PBEsol + defect scattering theory predicts that RhSi (Pnma) (remark: not checked against measurements; this defect holds the excess only below a site fraction of about 1e-10 at 400 °C; only the initial slope, as a whole at.% may add far less) has a dilute-limit residual resistivity increase per at.% of excess Rh, off-stoichiometry accommodated by vacancies on the Si sublattice of 574 μΩ cm.